* ZrTe2 [R-3m], at 4.5 GPa: rVV10 (remark: without LO-TO splitting) highest zone-center phonon 222 cm-1
* Sr$_4$PN$_3$ [Cm, No. 8]: GGA-PBEsol computed band gap 0.00 eV
* intermetallic HfTiZn$_2$ [P4mm, No. 99]: r²SCAN density 8.856 g/cm³, mean distance to the nearest neighbour 2.740 Å, lattice constant a 2.982 Å, lattice constant c 7.532 Å, mean distance from the Zn site to its first shell of neighbours 2.877 Å
* CuAlF$_6$ (copper aluminum fluoride) [R-3, No. 148]: HISS electron effective mass 3.25 m_e
* trigonal silver dicyanamide (AgC$_2$N$_3$): HSE computed band gap 4.53 eV
* Al2GaInN4 [I-42m, tetragonal], +1.2% biaxial strain parallel to (001): r²SCAN computed smallest direct gap 2.361 eV
* ScZr2AgCu2Al3 [Amm2]: r²SCAN+D3(BJ) density of states within about 0.2 eV of the Fermi level 0.473 states/eV per atom
* intermetallic PdGaSn [F-43m, No. 216], on the lattice of PdAlSn: DFT-LDA lowest optical phonon at the zone centre (negative if imaginary) 140.6 cm⁻¹
* Ca$_2$ThTe$_4$ (calcium thorium telluride) [Cmmm, No. 65]: r²SCAN+D3(BJ)-ATM formation energy -1.69 eV/atom
* TaGe (tantalum germanide) [I4$_1$md, No. 109], on the lattice of TaP: SCAN density of states within about 0.2 eV of the Fermi level 0.737 states/eV per atom, mean Fermi velocity 2.694 10⁵ m/s
* Sn$_2$PAs [R3m, No. 160]: GGA-PBEsol electron effective mass 0.37 m_e
* Cs$_3$RbAuBr$_3$ (cesium rubidium gold bromide) [Amm2, No. 38]: HSE computed band gap 3.98 eV
* YCr$_2$Ga$_2$C (yttrium chromium gallium carbide) [P4/mmm, No. 123]: PET-OMat-S (machine-learned potential) (remark: without LO-TO splitting) highest zone-center phonon 606 cm-1
* Ta4ZrVN6 [P-6]: r²SCAN+SOC volume 11.3 Å³/atom
* intermetallic La$_4$NiGa$_3$ [Pmm2, No. 25]: HSE density of states within about 0.2 eV of the Fermi level 0.685 states/eV per atom
* RbMoTeO6 [P312], +1% uniaxial strain along [0001]: GGA-PBEsol density of states within about 0.2 eV of the Fermi level 0.194 states/eV per atom, energy relative to the unstrained cell 0.169 meV/atom, uniaxial stress, positive in tension 0.299 GPa